DFT results

| Formula | Case | Method | Remark | Result |
|---|---|---|---|---|
| amorphous InGaZnO4 (a-InGaZnO4) | O atom (neighbours Zn at 1.95 Å (which has 5 O), In at 2.07 Å (5 O), In at 2.08 Å (6 O)), quenched sample no. 7, free of defects, convolved with a 1 eV broadening function, energies calibrated on the observed peak of ZnO | r²SCAN with half a core hole | such values missed their lab check; a learned potential made the glass | onset of the O K-edge absorption (where the cross-section reaches 0.25 Mb) 530.96 eV; centroid of the O K-edge absorption (over 528 to 548 eV) 538.48 eV; peak energy of the O K-edge absorption (1st of 5 peaks) 533.3 eV; peak energy of the O K-edge absorption (2nd of 5 peaks) 534.7 eV; peak energy of the O K-edge absorption (3rd of 5 peaks) 538.4 eV; peak energy of the O K-edge absorption (4th of 5 peaks) 540.6 eV |
| amorphous phase of In-Ga-Zn-O with 1:1:4 cation stoichiometry | O atom (neighbours Ga at 1.82 Å (which has 4 O), Zn at 1.97 Å (4 O), In at 2.08 Å (6 O)), quenched sample no. 4, free of defects, convolved with a 1 eV broadening function, energies calibrated on the observed peak of ZnO | r²SCAN with half a core hole | such values missed their lab check; a learned potential made the glass | onset of the O K-edge absorption (where the cross-section reaches 0.25 Mb) 531.90 eV; centroid of the O K-edge absorption (over 528 to 548 eV) 538.86 eV; peak energy of the O K-edge absorption (1st of 4 peaks) 534.8 eV; peak energy of the O K-edge absorption (2nd of 4 peaks) 537.2 eV; peak energy of the O K-edge absorption (3rd of 4 peaks) 541.1 eV; peak energy of the O K-edge absorption (4th of 4 peaks) 545.1 eV |
| amorphous phase of In-Ga-Zn-O with 2:1:2 cation stoichiometry | O atom (of a hydroxyl; neighbours Zn at 1.92 Å (which has 4 O), In at 2.18 Å (5 O); H at 0.990 Å; 0.99 Å from the defect) at interstitial H (charge +1; as a hydroxyl; nearest metals Zn at 2.4 Å, In at 2.5 Å, Ga at 2.5 Å, Ga at 2.5 Å and Zn at 2.6 Å), broadening width 1 eV, energies corrected to reproduce the experimental peak in ZnO | LAK with a full core hole on r²SCAN geometries | such values missed their lab check; a learned potential made the glass | onset of the O K-edge absorption (where the cross-section reaches 0.25 Mb) 533.82 eV; centroid of the O K-edge absorption (over 528 to 548 eV) 539.20 eV; peak energy of the O K-edge absorption (the only peak) 537.7 eV |
| amorphous phase of In-Ga-Zn-O with 5:1:6 cation stoichiometry | O atom (neighbours Zn at 1.95 Å (which has 4 O), In at 2.04 Å (5 O), In at 2.09 Å (6 O)), quenched sample no. 4, free of defects, convolved with a 1 eV broadening function, energies calibrated on the observed peak of ZnO | LAK with a full core hole on r²SCAN geometries | such values missed their lab check; a learned potential made the glass | onset of the O K-edge absorption (where the cross-section reaches 0.25 Mb) 531.39 eV; centroid of the O K-edge absorption (over 528 to 548 eV) 538.27 eV; peak energy of the O K-edge absorption (1st of 4 peaks) 533.1 eV; peak energy of the O K-edge absorption (2nd of 4 peaks) 535.2 eV; peak energy of the O K-edge absorption (3rd of 4 peaks) 537.9 eV; peak energy of the O K-edge absorption (4th of 4 peaks) 546.0 eV |
| amorphous In-Zn oxide (In:Zn = 1:1) | O atom (of a hydroxyl; neighbours Zn at 2.06 Å (which has 4 O), In at 2.28 Å (6 O), In at 2.29 Å (6 O); H at 0.972 Å; 0.97 Å from the defect) at interstitial H (charge +1; as a hydroxyl; nearest metals Zn at 2.5 Å, In at 2.6 Å, In at 2.6 Å, Zn at 2.6 Å and Zn at 2.9 Å), 1 eV broadening, energy scale calibrated to ZnO's measured peak | r²SCAN with half a core hole | such values missed their lab check; a learned potential made the glass; includes a lasting rearrangement of the glass | onset of the O K-edge absorption (where the cross-section reaches 0.25 Mb) 533.59 eV; centroid of the O K-edge absorption (over 528 to 548 eV) 539.77 eV; peak energy of the O K-edge absorption (1st of 2 peaks) 536.7 eV; peak energy of the O K-edge absorption (2nd of 2 peaks) 538.9 eV |
| amorphous phase of In-Ga-Zn-O with 2:1:1 cation stoichiometry | O atom (neighbours In at 2.05 Å (which has 5 O), In at 2.14 Å (6 O), In at 2.20 Å (6 O)), quenched sample no. 1, free of defects, convolved with a 1 eV broadening function, energies calibrated on the observed peak of ZnO | r²SCAN with half a core hole | such values missed their lab check; a learned potential made the glass | onset of the O K-edge absorption (where the cross-section reaches 0.25 Mb) 531.21 eV; centroid of the O K-edge absorption (over 528 to 548 eV) 538.38 eV; peak energy of the O K-edge absorption (1st of 3 peaks) 533.3 eV; peak energy of the O K-edge absorption (2nd of 3 peaks) 536.9 eV; peak energy of the O K-edge absorption (3rd of 3 peaks) 540.1 eV |
| amorphous indium gallium oxide with an atomic In:Ga ratio of 3:1 | O atom (of a hydroxyl; neighbours In at 2.21 Å (which has 6 O), In at 2.25 Å (6 O), In at 2.41 Å (7 O); H at 0.973 Å; 0.97 Å from the defect) at interstitial H (charge +1; as a hydroxyl; nearest metals In at 2.7 Å, In at 2.8 Å, In at 2.8 Å, Ga at 3.0 Å and In at 3.2 Å), broadening width 1 eV, energies corrected to reproduce the experimental peak in ZnO | LAK with a full core hole on r²SCAN geometries | such values missed their lab check; a learned potential made the glass; includes a lasting rearrangement of the glass | onset of the O K-edge absorption (where the cross-section reaches 0.25 Mb) 533.55 eV; centroid of the O K-edge absorption (over 528 to 548 eV) 538.96 eV; peak energy of the O K-edge absorption (1st of 2 peaks) 535.6 eV; peak energy of the O K-edge absorption (2nd of 2 peaks) 541.7 eV |
| amorphous phase of In-Ga-Zn-O with 10:1:1 cation stoichiometry | O atom (of a hydroxyl; neighbours In at 2.12 Å (which has 6 O), In at 2.27 Å (5 O), In at 2.31 Å (6 O); H at 1.002 Å; 1.0 Å from the defect) at interstitial H (charge +1; as a hydroxyl; nearest metals In at 2.7 Å, In at 2.7 Å, In at 2.8 Å, In at 2.8 Å and In at 2.9 Å), broadening width 1 eV, energies corrected to reproduce the experimental peak in ZnO | LAK with a full core hole on r²SCAN geometries | such values missed their lab check; a learned potential made the glass | onset of the O K-edge absorption (where the cross-section reaches 0.25 Mb) 533.06 eV; centroid of the O K-edge absorption (over 528 to 548 eV) 539.63 eV; peak energy of the O K-edge absorption (1st of 2 peaks) 534.3 eV; peak energy of the O K-edge absorption (2nd of 2 peaks) 539.0 eV |
| amorphous phase of In-Ga-Zn-O with 3:1:1 cation stoichiometry | O atom (of a hydroxyl; neighbours In at 2.28 Å (which has 6 O), In at 2.30 Å (6 O), In at 2.31 Å (6 O); H at 0.977 Å; 0.98 Å from the defect) at interstitial H (charge +1; as a hydroxyl; nearest metals In at 2.6 Å, Zn at 2.7 Å, In at 2.7 Å, Ga at 2.7 Å and In at 2.8 Å), broadening width 1 eV, energies corrected to reproduce the experimental peak in ZnO | r²SCAN with half a core hole | such values missed their lab check; a learned potential made the glass | onset of the O K-edge absorption (where the cross-section reaches 0.25 Mb) 533.44 eV; centroid of the O K-edge absorption (over 528 to 548 eV) 539.69 eV; peak energy of the O K-edge absorption (1st of 2 peaks) 535.9 eV; peak energy of the O K-edge absorption (2nd of 2 peaks) 539.1 eV |
| amorphous indium gallium oxide with an atomic In:Ga ratio of 1:1 | O atom (neighbours Ga at 1.86 Å (which has 5 O), In at 2.05 Å (5 O), In at 2.24 Å (6 O)), quenched sample no. 3, free of defects, convolved with a 1 eV broadening function, energies calibrated on the observed peak of ZnO | r²SCAN with a full core hole | such values missed their lab check; a learned potential made the glass | onset of the O K-edge absorption (where the cross-section reaches 0.25 Mb) 531.29 eV; centroid of the O K-edge absorption (over 528 to 548 eV) 538.86 eV; peak energy of the O K-edge absorption (1st of 4 peaks) 532.4 eV; peak energy of the O K-edge absorption (2nd of 4 peaks) 534.2 eV; peak energy of the O K-edge absorption (3rd of 4 peaks) 539.9 eV; peak energy of the O K-edge absorption (4th of 4 peaks) 546.5 eV |
| amorphous phase of In-Ga-Zn-O with 1:3:2 cation stoichiometry | O atom (neighbours Ga at 1.79 Å (which has 4 O), Zn at 1.93 Å (5 O), Zn at 1.94 Å (4 O)), quenched sample no. 2, free of defects, convolved with a 1 eV broadening function, energies calibrated on the observed peak of ZnO | r²SCAN with a full core hole | such values missed their lab check; a learned potential made the glass | onset of the O K-edge absorption (where the cross-section reaches 0.25 Mb) 532.06 eV; centroid of the O K-edge absorption (over 528 to 548 eV) 538.62 eV; peak energy of the O K-edge absorption (1st of 4 peaks) 535.1 eV; peak energy of the O K-edge absorption (2nd of 4 peaks) 536.6 eV; peak energy of the O K-edge absorption (3rd of 4 peaks) 538.1 eV; peak energy of the O K-edge absorption (4th of 4 peaks) 540.9 eV |
| amorphous In-Ga-Zn oxide (In:Ga:Zn = 4:2:3) | O atom (neighbours Zn at 1.98 Å (which has 4 O), Zn at 2.00 Å (4 O), In at 2.13 Å (6 O), Zn at 2.16 Å (5 O)), defect-free, quenched sample 4, 1 eV broadening, energy scale calibrated to ZnO's measured peak | r²SCAN with half a core hole | such values missed their lab check; a learned potential made the glass | onset of the O K-edge absorption (where the cross-section reaches 0.25 Mb) 531.10 eV; centroid of the O K-edge absorption (over 528 to 548 eV) 538.76 eV; peak energy of the O K-edge absorption (1st of 2 peaks) 534.3 eV; peak energy of the O K-edge absorption (2nd of 2 peaks) 538.6 eV |
| amorphous phase of In-Ga-Zn-O with 3:1:2 cation stoichiometry | O atom (of a hydroxyl; neighbours Zn at 2.07 Å (which has 4 O), In at 2.12 Å (5 O); H at 0.981 Å; 0.98 Å from the defect) at interstitial H (charge +1; as a hydroxyl; nearest metals Zn at 2.4 Å, In at 2.7 Å, In at 2.7 Å, In at 2.7 Å and Ga at 3.4 Å), broadening width 1 eV, energies corrected to reproduce the experimental peak in ZnO | LAK with a full core hole on r²SCAN geometries | such values missed their lab check; a learned potential made the glass | onset of the O K-edge absorption (where the cross-section reaches 0.25 Mb) 533.09 eV; centroid of the O K-edge absorption (over 528 to 548 eV) 539.22 eV; peak energy of the O K-edge absorption (1st of 3 peaks) 535.2 eV; peak energy of the O K-edge absorption (2nd of 3 peaks) 538.3 eV; peak energy of the O K-edge absorption (3rd of 3 peaks) 541.5 eV |
| amorphous In2O3 (a-In2O3) | O atom (neighbours In at 2.08 Å (which has 5 O), In at 2.28 Å (6 O), In at 2.32 Å (6 O), In at 2.52 Å (6 O)), quenched sample no. 2, free of defects, convolved with a 1 eV broadening function, energies calibrated on the observed peak of ZnO | r²SCAN with a full core hole | such values missed their lab check; a learned potential made the glass | onset of the O K-edge absorption (where the cross-section reaches 0.25 Mb) 530.88 eV; centroid of the O K-edge absorption (over 528 to 548 eV) 537.72 eV; peak energy of the O K-edge absorption (the only peak) 534.5 eV |
| amorphous phase of In-Ga-Zn-O with 5:1:3 cation stoichiometry | O atom (neighbours Ga at 1.80 Å (which has 4 O), In at 2.15 Å (6 O), In at 2.19 Å (6 O)), quenched sample no. 1, free of defects, convolved with a 1 eV broadening function, energies calibrated on the observed peak of ZnO | LAK with a full core hole on r²SCAN geometries | such values missed their lab check; a learned potential made the glass | onset of the O K-edge absorption (where the cross-section reaches 0.25 Mb) 532.11 eV; centroid of the O K-edge absorption (over 528 to 548 eV) 538.16 eV; peak energy of the O K-edge absorption (1st of 2 peaks) 534.1 eV; peak energy of the O K-edge absorption (2nd of 2 peaks) 537.3 eV |
| amorphous Ga2O3 | O atom (of a hydroxyl; neighbours Ga at 1.94 Å (which has 5 O), Ga at 1.97 Å (5 O); H at 0.968 Å; 0.97 Å from the defect) at interstitial H (charge +1; as a hydroxyl; nearest metals Ga at 2.4 Å, Ga at 2.5 Å, Ga at 3.0 Å, Ga at 3.3 Å and Ga at 3.4 Å), 1 eV broadening, energy scale calibrated to ZnO's measured peak | LAK with a full core hole on r²SCAN geometries | such values missed their lab check; a learned potential made the glass | onset of the O K-edge absorption (where the cross-section reaches 0.25 Mb) 533.62 eV; centroid of the O K-edge absorption (over 528 to 548 eV) 539.48 eV; peak energy of the O K-edge absorption (the only peak) 535.5 eV |